First-principles data

LaPdZn2Al in Imm2
functional: DFT-LDA
density of states within about 0.2 eV of the Fermi level: 0.671 states/eV per atom